Calculated properties

monoclinic hafnium oxide, chromium replacing hafnium, total magnetic moment 2 μB for q = +2 and 1 μB for q = +1
functional: DD-r²SCAN
remark: the same atoms are lower as another defect; the host also self-traps holes; such values missed their lab check
Franck-Condon photoionization energy for hole release from charge +2: 1.90 eV